Task: estimate the GGA-PBEsol result for CoPdInSb (Pmn2₁).
Answer: density of states N(E) averaged over approximately EF ± 0.2 eV 0.503 states/eV per atom

Q: What does GGA-PBEsol give for ScAg5As (P4/mmm) (on the lattice of ScPd5As)?
A: The density of states N(E) averaged over approximately EF ± 0.2 eV is 0.507 states/eV per atom.

Task: estimate the GGA-PBEsol result for A15 W (-1% uniaxial deformation along [111]) (remark: doubtful: the average over energy may be far from the value at the Fermi level itself, and can even change the other way).
Answer: density of states N(E) averaged over approximately EF ± 0.2 eV 0.364 states/eV per atom

Task: estimate the HSE result for VTaSiC₃ (P3m1).
Answer: density of states N(E) averaged over approximately EF ± 0.2 eV 0.316 states/eV per atom

Q: What does HSE give for V2PdAu (P4/mmm) (on the lattice of V2PdCu)?
A: The density of states N(E) averaged over approximately EF ± 0.2 eV is 0.644 states/eV per atom, the average vF is 3.935 10⁵ m/s, the GH is 130.4 GPa, the Young's modulus E in the Hill approximation is 345.1 GPa, the second-order elastic constant C11 is 421.1 GPa and the second-order elastic constant C12 is 343.9 GPa.

Q: What does MS-B86bl give for TaPt₂S₂Se₄ (P3m1) (-1% uniaxial deformation along [112̄0])?
A: The density of states N(E) averaged over approximately EF ± 0.2 eV is 0.248 states/eV per atom.

Q: What does LAK give for Nb₂Au₄Cd₃ (P3̄m1)?
A: The density of states N(E) averaged over approximately EF ± 0.2 eV is 0.526 states/eV per atom.

Task: estimate the HSE12 result for Sc₄RhCo₂Hg (R3̄m).
Answer: density of states N(E) averaged over approximately EF ± 0.2 eV 0.280 states/eV per atom, spin polarization near the Fermi level 23.36 % and largest local spin magnetic moment μ_spin 1.869 Bohr magnetons

Task: estimate the AM05 result for Pd₂CoSn (F4̄3m).
Answer: density of states N(E) averaged over approximately EF ± 0.2 eV 1.282 states/eV per atom, average vF 2.498 10⁵ m/s, spin polarization near the Fermi level -64.56 % and largest local spin magnetic moment μ_spin 1.284 Bohr magnetons

Q: What does GGA-PBEsol give for SrCu₂GeSb₂ (P3̄m1) (ε_biax = +1% in the (0001) plane)?
A: The density of states N(E) averaged over approximately EF ± 0.2 eV is 0.151 states/eV per atom, the elastic strain energy is 1.691 meV atom⁻¹ and the mean in-plane normal stress in the tension-positive convention is 1.224 GPa.

Task: estimate the PBEsol+SOC result for Lu₂Mo₂C₃ (C2/m) (ε_biax = -0.75% in the (001) plane).
Answer: density of states N(E) averaged over approximately EF ± 0.2 eV 0.310 states/eV per atom

Task: estimate the WC result for Pt (R3̄m) (ε_biax = +2% in the (0001) plane).
Answer: density of states N(E) averaged over approximately EF ± 0.2 eV 1.977 states/eV per atom, average vF 3.074 10⁵ m/s and mean in-plane normal stress in the tension-positive convention 5.991 GPa

Q: What does HSE03 give for CaAg₂Ge₂ (I4/mmm)?
A: The density of states N(E) averaged over approximately EF ± 0.2 eV is 0.259 states/eV per atom.

Task: estimate the GGA-PBEsol result for Ti₂CoPt₂CuAl₂ (P4̄m2) (remark: not the ground state).
Answer: density of states N(E) averaged over approximately EF ± 0.2 eV 0.550 states/eV per atom, spin polarization near the Fermi level -14.53 % and largest local spin magnetic moment μ_spin 1.377 Bohr magnetons

Q: What does r²SCAN give for Np (P4/nmm) (ε_biax = +1.2% in the (001) plane)?
A: The density of states N(E) averaged over approximately EF ± 0.2 eV is 2.016 states/eV per atom, the average vF is 2.176 10⁵ m/s, the elastic strain energy is 9.120 meV atom⁻¹ and the mean in-plane normal stress in the tension-positive convention is 6.174 GPa.

Task: estimate the GGA-PBEsol result for TmAgSe2 (P-421m).
Answer: density of states N(E) averaged over approximately EF ± 0.2 eV 2.036 states/eV per atom, spin polarization near the Fermi level -78.57 % and largest local spin magnetic moment μ_spin 1.531 Bohr magnetons

Task: estimate the BEEF-vdW result for Pd₃Cd (Pm3̄m).
Answer: density of states N(E) averaged over approximately EF ± 0.2 eV 1.062 states/eV per atom, average vF 3.470 10⁵ m/s, GH 31.16 GPa, Young's modulus E in the Hill approximation 86.05 GPa, second-order elastic constant C11 137.7 GPa and second-order elastic constant C12 111.7 GPa

Task: estimate the r²SCAN result for TaPd8 (I4/mmm).
Answer: density of states N(E) averaged over approximately EF ± 0.2 eV 0.699 states/eV per atom, GH 67.62 GPa, Young's modulus E in the Hill approximation 182.2 GPa, second-order elastic constant C11 313.0 GPa, second-order elastic constant C12 112.9 GPa and second-order elastic constant C13 172.5 GPa

Task: estimate the TPSS result for V₂Se (P4/nmm) (+2.4% uniaxial deformation along [001]).
Answer: density of states N(E) averaged over approximately EF ± 0.2 eV 0.848 states/eV per atom

Q: What does r²SCAN give for TaCu (R3̄m)?
A: The density of states N(E) averaged over approximately EF ± 0.2 eV is 0.715 states/eV per atom, the average vF is 5.700 10⁵ m/s and the ΔE relative to the CsCl-type structure is 111.6 meV atom⁻¹.

Task: estimate the GGA-PBEsol result for MgTiCdGa (Pmmm) (constrained to the MgTiZnGa lattice).
Answer: density of states N(E) averaged over approximately EF ± 0.2 eV 0.436 states/eV per atom, average vF 4.396 10⁵ m/s, GH 69.68 GPa, Young's modulus E in the Hill approximation 178.2 GPa, Hill-averaged Poisson ratio 0.278 and aggregate compressional wave velocity VP 5.821 km/s

Q: What does BEEF-vdW give for Hf₂PdC (Cmcm)?
A: The density of states N(E) averaged over approximately EF ± 0.2 eV is 0.590 states/eV per atom.

Q: What does SOGGA11 give for CGeSi₃ (C2/m)?
A: The density of states N(E) averaged over approximately EF ± 0.2 eV is 0.144 states/eV per atom.

Q: What does HSE give for ScPt₂Sn (Cmcm) (remark: doubtful)?
A: The density of states N(E) averaged over approximately EF ± 0.2 eV is 0.246 states/eV per atom.